Simulation summary

Crystal & Space group & Case & Method & Net moment [μB/atom] \\
\hline
Bi$_{2}$FeAlO$_{6}$ & R3 & -0.75% biaxial strain parallel to (0001) & DFT (LDA) & 0.50 \\
Li$_{3}$Fe$_{2}$F$_{7}$ & C2/c & - & DFT-r2SCAN & 0.00 \\